Computed values

Experiment gives SrO2 (I4/mmm) a formation enthalpy of -156.4 kcal/mol (single crystal, 298 K). Calculations on cubic SrO2 (strontium peroxide) (Pa-3) with r²SCAN yield an E_f of -1.99 eV/atom.
Calculations on cubic chromium beryllium carbide (Cr3Be3C) (Fd-3m) with r²SCAN yield a volume per atom of 9.5 Å³/atom.
Calculations on V2Mo4N7 (P63mc) with r²SCAN yield a K_0 of 358 GPa.
With r²SCAN, we obtain for rhombohedral zinc indium tin oxide (ZnIn2SnO6) (R3) a magnetization M of 0.00 Bohr magnetons per atom.
Calculations on the (105) surface plane of tetragonal TaW4 intermetallic (I4/mmm) with r²SCAN yield an electron work function of 4.81 eV.
Calculations on the (211) surface plane of cubic lithium iridium arsenide (Li4Ir7As6) (Im-3m) with r²SCAN yield a surface energy γ of 1.41 J m-2.
With r²SCAN, we obtain for orthorhombic titanium ruthenium oxide (Ti3RuO8) (Pmmm) a calculated energy band gap of 0.05 eV.
Calculations on ZnAlReO3N (P-4m2) with DD-r2SCANH with spin-orbit coupling yield a calculated energy band gap of 3.33 eV.
Calculations on LaYCu6Ga4Rh4O24 (P23) with r²SCAN yield a magnetization M of 0.00 Bohr magnetons per atom.
With r²SCAN, we obtain for orthorhombic calcium magnesium antimonide (Ca9Mg4Sb9) (Pbam) a shear modulus of 22 GPa and a Young's modulus (Y) of 56 GPa.
Calculations on triclinic AsS16Se16Si15 (P1) with vdW-DF3-opt2 yield a volume per atom of 24.6 Å³/atom.
Calculations on OsB (P-6m2) with r²SCAN yield a volume per atom of 10.3 Å³/atom.